Within PET-MAD-S 1.6 (machine-learned potential), Ga₂B₄N₃P₃ (space group P3m1) is found to have a V/N of 11.3 Å3/atom.